First-principles data

- rs-AlN doped with 12.5 cat.% Be and compensated by V_N on 4.17% of the N sites, zero pressure, one Al42Be6N46 SQS: r2SCAN+rVV10 effective coordination number of Al 5.7, mean bond length of Al 2.001 Å, effective coordination number of Be 3.7, mean bond length of Be 1.816 Å, effective coordination number of N 5.6, mean bond length of N 1.980 Å
- methylated amorphous SiO2 (a model of SiOCH), with 2.8 Si-CH3 and 1.4 OH per nm², reaction O-H* + SiMe3Cl → O-SiMe3* + HCl (SiMe3Cl = chlorotrimethylsilane), 1.45 nm² cell, gas at 10 Pa: transition-state theory on ωB97M-V//r2SCAN+rVV10 (remark: r2SCAN+rVV10 missed its lab check on sticking probabilities; one patch of a glass that a learned potential made; the slab may have a lower form) log10 of the net rate per site in s⁻¹, ignoring competing reactions (150 °C) -10.2, log10 of the net rate per site in s⁻¹, ignoring competing reactions (250 °C) -8.4, log10 of the net rate per site in s⁻¹, ignoring competing reactions (350 °C) -7.1, log10 of the net rate per site in s⁻¹, ignoring competing reactions (450 °C) -6.1
- coupled transfer of 2 e⁻ and 2 H⁺ to the [SnCl2(OH)3(H2O)]⁻ anion in water to form [SnCl2(OH)]⁻ plus 3 H2O: DLPNO-CCSD(T)/CBS//B3LYP-D4 plus ωB97M-V/SMD solvation with no outer waters (remark: the same calculation in ωB97M-V/SMD missed its lab check; the method's mean absolute error on like measurements is 0.29 V) standard reduction potential vs SHE 0.37 V
- amorphous InGaZnO4 (a-InGaZnO4), O atom (bonded to 2 In, 1 Ga and 1 Zn; 3.97 Å from the defect) at interstitial H (charge -1; as H on metal; nearest metals Zn at 1.6 Å, In at 2.1 Å, Zn at 2.8 Å, In at 3.0 Å and Ga at 3.3 Å): LAK on r2SCAN geometries (remark: such values missed their lab check; a learned potential made the glass; usually not the lowest form at this charge) quadrupole coupling C_Q of ¹⁷O 3.06 MHz
- the gas-phase reaction Hf(NMe2)3(NEt2) → HfH(NMe2)3 + EtN=CHMe: ωB97M(2)//PBE0-D3(BJ) (remark: not checked against measurements; the saddle lies below the separated products) activation enthalpy at 298 K (one step) 156.5 kJ/mol
- aqueous cleavage of the As-O bond of As(OH)2-OAs(OH)2 (a cluster model of the native oxide of a III-V compound of As) by acid hydrolysis with H3O⁺, 3 added explicit waters, c(etchant) = 1 mol/L, along the associative path: LC-ωPBE-D3(BJ)/SMD//B3LYP-D4 (remark: this method missed its lab check; probably too high, as the hydronium must stay beside the bond) Gibbs energy barrier at 25 °C (largest rise from the reactants or any minimum reached first) 68.2 kJ/mol, log10 of the Eyring rate per bond in s⁻¹ (25 °C, 1 mol/L of etchant) 0.8
- clean Mo(110) surface, reaction Mo(PhEt)2 → C16H19Mo* + H* (by C-H scission; Mo(PhEt)2 = bis(ethylbenzene)molybdenum) at a full inhibitor layer of bis(dimethylamino)dimethylsilane (bound by SiMe2(NMe2)2 → SiC6H17N2* + ½ H2; 2.0 per nm²), surface cell area 1.54 nm², p = 10 Pa: transition-state theory on optB88-vdW//r2SCAN+rVV10 (remark: not checked against measurements; the inhibitors move aside, over an unknown barrier; with estimated vibrations) Arrhenius activation energy of the reaction from the adsorbed state (250 °C) 1.24 eV, log10 of the rate constant of the reaction from the adsorbed state in s⁻¹ (250 °C) 0.5, log10 of the reverse rate constant in s⁻¹ (250 °C) 3.8
- Ir (Fm-3m), Pb on Ir's site at the coherent twin boundary on (111): DFT-r2SCAN Bader charge of Pb (on the site nearest the fault plane) 0.81 e, distance from Pb to its nearest atom (on the site nearest the fault plane) 2.784 Å, Bader charge of Pb (far from the fault) 0.82 e, distance from Pb to its nearest atom (far from the fault) 2.777 Å, relaxation volume (far from the fault) 7.5 Å³
- surface reaction CH2CH_ads → C2H2_ads + H_ads on single-crystal Rh(211): optB88-vdW//rev-vdW-DF2 (remark: the same calculation in rev-vdW-DF2 missed its lab check) activation barrier from the adsorbed reactant 0.54 eV
- Al(C2H5)2 + TiF4 → Al(C2H5)2F + TiF3 reaction with all species adsorbed on Al-terminated Al3Ti(110): r2SCAN+rVV10//rev-vdW-DF2 (remark: the same calculation in rev-vdW-DF2 missed its lab check; further bonds break past the saddle) activation barrier from the separately adsorbed reactants 0.67 eV
- a-In–Ga–Zn–O with cation ratio In:Ga:Zn = 1:3:2, Ga atom (bonded to 5 O; 2.63 Å from the defect) at interstitial H (charge +1; as a hydroxyl; nearest metals Zn at 2.4 Å, Zn at 2.5 Å, In at 2.6 Å, Ga at 2.6 Å and In at 2.7 Å): DFT-r2SCAN (remark: such values missed their lab check; a learned potential made the glass) quadrupole coupling C_Q of ⁷¹Ga -8.6 MHz, field-gradient asymmetry η 0.53
- SiCl3I on δ-Ni2Si(100), Ni-terminated, in the b < a < c axis setting: optB88-vdW//rev-vdW-DF2 (remark: the same calculation in rev-vdW-DF2 missed its lab check on binding energies) harmonic free energy of adsorption at 10 Pa (200 °C) -0.03 eV, harmonic free energy of adsorption at 10 Pa (300 °C) 0.23 eV, harmonic free energy of adsorption at 10 Pa (400 °C) 0.49 eV
- zero-bias MIM junction of FE ZrO2(001) (Pca2_1) with W(110) on both sides, 8-cation-layer film, bcc-W strained to the film lattice, abrupt monodomain model, polarization referenced to the cubic fluorite phase: PBEsol with a finer k-mesh on r2SCAN+rVV10 geometries (remark: the same calculation in r2SCAN+rVV10 missed its lab check; includes any change in the interface's bonding) change in the electron barrier on polarization switching (pointing away from the electrode minus toward it) -0.13 eV
- gaseous Co(acac), name: (acetylacetonato)cobalt: ωB97M-V//ωB97X-D3(BJ) (remark: not checked against measurements; not a one-electron transition, so may not be a spectrum's first strong band) anion vertical detachment energy 0.57 eV
- isolated neutral Mo–Xe atom pair, pair energy minus the sum of the isolated-atom energies, lowest state found: scalar-relativistic MP2 (remark: not checked against measurements) interaction energy (2.6 Å apart) 0.690 eV, interaction energy (2.8 Å apart) 0.310 eV, interaction energy (3 Å apart) 0.128 eV, interaction energy (3.25 Å apart) 0.023 eV, interaction energy (3.5 Å apart) -0.021 eV
- amorphous In-Zn-O with In:Zn = 1:3, In atom (bonded to 5 O; 3.70 Å from the defect) at an O vacancy holding one H (charge -1; as H on metal; the missing O was bonded to 1 In and 3 Zn; nearest metals Zn at 1.5 Å, Zn at 2.0 Å, Zn at 2.1 Å, In at 2.1 Å and In at 3.5 Å): HSE06 on r2SCAN geometries (remark: such values missed their lab check, which had only other elements; a learned potential made the glass; it may ionize in a larger cell; metals trap two of the electrons, and in HSE06 such forms are almost never as stable as charge +1) quadrupole coupling C_Q of ¹¹⁵In -173 MHz
- removal of one sulfur atom from an isolated ZrS2 molecule to leave ZrS: CCSD(T)//ωB97X-D3(BJ) (remark: not checked against measurements; a ground state's spin is unsure) bond dissociation energy at 0 K 5.07 eV
- isolated neutral Sb–Te atom pair, lowest of the calculated electronic states: scalar-relativistic r2SCAN highest occupied orbital energy (2.4 Å apart) -4.49 eV
- gas-phase reaction [GaH2(OiPr)]2 → 2 GaH2(OiPr): r2SCAN-D4//PBE0-D3(BJ) (remark: not checked against measurements) dissociation enthalpy at 298 K 195.0 kJ/mol
- gaseous Ir(MeCp)2, name: bis(methylcyclopentadienyl)iridium: binary-encounter-Bethe (BEB) theory on Hartree-Fock orbitals with an ωB97M-V threshold (remark: not checked against measurements; Hartree-Fock's electronic state may differ from DFT's) total electron-impact ionization cross section at 8 eV 1.07 Å², total electron-impact ionization cross section at 10 eV 2.17 Å², total electron-impact ionization cross section at 12 eV 4.13 Å², total electron-impact ionization cross section at 15 eV 7.33 Å², total electron-impact ionization cross section at 20 eV 14.1 Å², total electron-impact ionization cross section at 30 eV 24.2 Å²
- NH2/NH-terminated β-Si3N4(0001) with 6.0 NH2 nm⁻² and 6.0 NH nm⁻², O atom (in a molecule with no bond to the surface; bonded to H and C; donating an H bond to N) of intact adsorbed acetic acid, adsorption density 0.67 nm⁻²: r2SCAN on r2SCAN+rVV10 geometries Bader charge of O (ground state) -1.26 e, Bader charge of O (with the core hole, counting its charge) -0.73 e, adsorbate's gain of Bader electrons with the core hole (which overstates the charge transfer) 0.15
- wurtzite GaN with 18.8% Zn on the cation sublattice compensated by V_N on 6.25% of N sites, zero pressure, one Ga39Zn9N45 SQS: DFT (LDA) (remark: not checked against measurements) lattice constant a 3.183 Å, lattice constant c 5.180 Å
- electron-induced loss of a singly charged fluorine cation from gas-phase MoSF2 leaving neutral MoSF and 2 free electrons: CCSD(T)//ωB97X-D3(BJ) (remark: not checked against measurements; some of this molecule's thresholds have a large triples correction) thermochemical threshold energy at 0 K 22.61 eV
- an isolated pair of neutral Pd and Au atoms, lowest electronic state found, the interaction energy over the bare nuclei's repulsion: scalar-relativistic r2SCAN (remark: not checked against measurements) screening function (0.4 Å apart) 0.0620, screening function (0.45 Å apart) 0.0485, screening function (0.5 Å apart) 0.0385, screening function (0.6 Å apart) 0.0254, screening function (0.7 Å apart) 0.0170, screening function (0.8 Å apart) 0.0114